Computed values

| formula | symmetry | system | functional | remark | result |
|---|---|---|---|---|---|
| bare (111) surface of cubic bixbyite In$_2$O$_3$ | - | etch step CH3F(g) → CH3 (on 1 O) + F (on 2 In) (CH3F breaking its C-F bond), 1.78 nm² cell | r2SCAN+rVV10 | - | vacuum-referenced highest occupied eigenvalue of the slab prior to the step -6.52 eV; E$_{LUMO}$ − E$_{vac}$ of the slab before reaction -5.13 eV; dipole change Δμ per cell along the outward surface normal (TS minus starting surface) 0.39 e Å |
| monoclinic hafnium oxide | P2$_1$/c, monoclinic | Mg$_\text{Hf}$-C$_\text{O}$ pair, charge 0, at a 3-fold site of O, C1 symmetry | r²SCAN | - | carbon–oxygen bond distance in the defect center 1.329 Å; net integrated spin magnetization 2 μB |
| OH-terminated a-MoO$_3$ (4.1 OH/nm²) as a model for molybdenum native oxide | - | inhibitor layer of (dimethylamino)trimethylsilane (bound by SiMe3(NMe2) + H* → SiC3H9* + C2H7N), 1.46 nm² cell, 0.7 molecules per nm² | r2SCAN+rVV10 | one patch of a glass that a learned potential made | energy of the highest occupied electronic state of the slab with respect to the vacuum level -7.75 eV; conduction-band edge of the slab with respect to the vacuum level -5.48 eV |
| amorphous InGaZnO4 of low density (4.75 g/cm³) | - | O atom (bonded to 2 In, 1 Ga and 1 Zn at 1.87 to 2.30 Å), defect-free, quenched sample 2 | r2SCAN with semicore states | such values missed their lab check; a learned potential made the glass | C_Q (e²qQ/h) of ¹⁷O -2.32 MHz |
| the gas-phase dissociative electron attachment e⁻ + SnBrI2 → SnI2⁻ + Br | - | - | r2SCAN-D4//ωB97X-D3(BJ) | not checked against measurements | thermodynamic threshold (T = 0 K) -0.16 eV |
| 3-layer stack of H-MoTe2 in AbA BcB AbA stacking | - | sites lettered from the bottom, anions in capitals | optB86b-vdW | not checked against measurements | site-averaged electrostatic potential difference φ_2 − φ_1 (layers indexed bottom to top) -42.3 mV; site-averaged electrostatic potential difference φ_3 − φ_2 (layers indexed bottom to top) 42.3 mV |
| fluorinated rutile SnO2(110), with 4.7 terminal F and 4.7 bridging F per nm² | - | etch step *SnF + HF(g) → *SnF-F + H (on 1 O) (HF splitting its H-F bond), 1.29 nm² cell | r2SCAN+rVV10 | sensitive to the slab's thickness | out-of-plane dipole change per cell with the reaction products still adsorbed (relative to the surface before reaction, positive outwards) 0.16 e Å |
| elementary step C$_2$H$_5$* + * → C$_2$H$_4$* + H* on W(110) | - | - | optB88-vdW//rev-vdW-DF2 | not checked against measurements | ΔE$_r$ (each adsorbed species calculated separately) -0.59 eV |
| amorphous InGaO_x (In/Ga = 1/1) | - | In atom (with a share of the trapped electrons; neighbours O at 2.15, 2.23, 2.31, 2.48, 2.56 and 2.58 Å; nearest metal In at 2.87 Å; 3.04 Å from the defect) at interstitial H (charge -1; as a hydroxyl; nearest metals In at 2.7 Å, In at 2.7 Å, Ga at 2.9 Å, In at 3.0 Å and In at 3.0 Å) | HSE06 on r2SCAN geometries | such values missed their lab check, which had only other elements; a learned potential made the glass; metals trap two of the electrons, and in HSE06 such forms are almost never as stable as charge +1 | C_Q (e²qQ/h) of ¹¹⁵In -338 MHz; electric field gradient asymmetry parameter 0.33 |
| zinc-blende InP | F-43m | B on P's site, charge -2, no free-carrier scattering, 1e20 defects/cm³ | PBEsol (partly with r2SCAN force constants) + T-matrix and Boltzmann transport | the same calculation in r2SCAN missed its lab check on dopants that give free carriers; the defect's scattering is probably a little low | mean defect-induced phonon scattering rate at 0.5 THz 0.0094 ns⁻¹; mean defect-induced phonon scattering rate at 1 THz 0.26 ns⁻¹; mean defect-induced phonon scattering rate at 1.5 THz 10 ns⁻¹; mean defect-induced phonon scattering rate at 2 THz 53 ns⁻¹; mean defect-induced phonon scattering rate at 3 THz 17 ns⁻¹ |
| interstitial O in a stack of orthorhombic Hf0.5Zr0.5O2 between TiN(111) electrodes with 5.6 more O per nm² | - | 1.5 Å from the electrode's outer plane at interface 2, 6.3×10¹³ per cm² | LAK | one site in one model; the defect moves or rebonds away from this site | Bader charge transfer from defect to electrode, in electrons gained by the electrode -0.64; q$_B$(O), the net Bader charge -1.37 e |
| amorphous TiO2 with 4.1 OH per nm² | - | bis(ethylcyclopentadienyl)ruthenium adsorbed on a full inhibitor layer of 3-hexyne (bound by hexyne + H* → C6H11*; 2.7 per nm²), less one molecule per cell,, 1.46 nm² cell | HSE06-D3(BJ)//r2SCAN+rVV10 | not checked against measurements; one patch of a glass that a learned potential made | adsorption energy of the intact molecule, negative when bound -1.18 eV |
| clean (110)-oriented NiAl surface | - | surface Ni atom (bonded to 6 Al and 4 Ni, and to Zr of the adsorbate; 0.2 Å below the adsorbate-free surface's top heavy atom) beside intact adsorbed ZrCl4, coverage 1.08 per nm² | r2SCAN+rVV10 | - | minimum Ni–Al bond length 2.42 Å; longest Ni–Al bond length 2.52 Å; shortest Ni–Ni bond 2.77 Å; maximum bond distance r$_{max}$(Ni–Ni) 2.87 Å; d(Ni–Zr_ads) 2.38 Å |
| transfer of one hydrogen atom from adsorbed CH$_2$CHCCH to the Mo/N-terminated β-Mo$_2$N(001) surface to leave adsorbed CH$_2$CHCC | - | - | r2SCAN+rVV10//rev-vdW-DF2 | the same calculation in rev-vdW-DF2 missed its lab check; the program warned about an electronic state | activation energy (E$_a$) relative to the adsorbed reactant state 0.42 eV; transition-state energy relative to the gas-phase reactant -3.55 eV |
| beta-silicon nitride | P6$_3$/m, hexagonal | N$_\text{Si}$ defect, in its lowest form at each charge | HSE06 | not checked against measurements | lowest principal value of the elastic dipole tensor for q = +1, E$_F$ = E$_{VBM}$ (positive = expansive) -19.5 eV; median eigenvalue of P$_{ij}$ for q = +1 and E$_F$ = E$_v$ (positive = lattice expansion) -19.3 eV; highest principal component of the elastic dipole tensor, P$_{max}$ (charge state +1, Fermi level at the valence band maximum, positive for expansion of the host) -16.1 eV |
| I2 stacking fault on (0001) in a random wurtzite Al0.833In0.167N alloy | - | without segregation | r²SCAN | - | expansion normal to the fault plane 0.045 Å |
| wz-ZnO with a cation-site Sr concentration of 33.3% | - | stress-free, one quasi-random Zn32Sr16O48 cell, single domain | LDA | not checked against measurements; linear only in small strains | elastic tensor component C$_{11}$ 110 GPa; elastic tensor component C$_{12}$ 76 GPa; elastic tensor component C$_{13}$ 79 GPa; elastic tensor component C$_{33}$ 120 GPa; elastic tensor component C$_{44}$ 19 GPa |
| CNH on Al/Rh-terminated RhAl(110) | - | - | rev-vdW-DF2 | this method missed its lab check | ΔE$_f$ (vs. CH$_4$(g), NH$_3$(g), H$_2$(g)) 1.85 eV |
| anion-substituted WZ ZnO ([Se] = 2.08% of anions) | - | stress-free, Zn48O47Se cell, single domain | r2SCAN+rVV10 | this method missed its lab check | d$_{33}$ 12.5 pm/V; d$_{31}$ -6.2 pm/V; d$_{15}$ -14.3 pm/V; thin-film piezoelectric coefficient d33,f along c, substrate-clamped 6.01 pm/V |
| Si vacancy near the interface of SiO2 on 4H-SiC(11-20) | - | 6.8 Å into the 4H-SiC from interface 2, at a site bonded to 4 C | TASK | one site in one model; the same calculation in HSE06 missed its lab check | Hubbard U of the defect level, U_eff, with q = -2 as the middle charge state 0.41 eV; Hubbard U of the defect level, U_eff, with q = -3 as the middle charge state 0.50 eV |
| Rh self-diffusion along the Σ5 (210)[001] symmetric tilt grain boundary in fcc Rh | - | - | GGA-PBEsol | the same calculation in r2SCAN missed its lab check | E$_f$(V_Rh) 1.29 eV; formation energy E$_f$ of the Rh self-interstitial defect 1.26 eV |
| gas-phase dissociative ionization e⁻ + Ru(C4H6)(CO) → Ru(CO)⁺ + 1,3-C4H6 + 2 e⁻ | - | ligand: butadiene | CCSD(T)//ωB97X-D3(BJ) | not checked against measurements; a large triples correction | thermodynamic threshold (T = 0 K) 10.30 eV |
| amorphous GaZnO_x (Ga/Zn = 1/5) | - | Zn atom (bonded to 4 O; to 3 O without the defect; 3.78 Å from the defect) at an O vacancy (charge 0; the missing O was bonded to 4 Zn; nearest metals Zn at 1.5 Å, Zn at 1.6 Å, Zn at 2.3 Å, Zn at 2.4 Å and Zn at 3.6 Å) | HSE06 on r2SCAN geometries | such values missed their lab check; a learned potential made the glass | C_Q(⁶⁷Zn) 41.4 MHz |
| Ir(111)-(2×2) with 0.25 ML of O in fcc sites | - | Br atom (bonded to 2 Ir of the surface; accepting an H bond from O) of reacted HBr (split into Br (on Ir) and H (on O)), coverage 0.98 per nm² | r2SCAN ΔSCF on r2SCAN+rVV10 geometries | other products may be lower | bromine 3d5/2 electron binding energy below the Fermi level after calibration against a single experimental peak 68.69 eV |